Simulation summary

Q: What does DFT (r2SCAN) give for ZrVSi (space group I4/mmm, #139)?
A: The calculated band gap is 0.00 eV.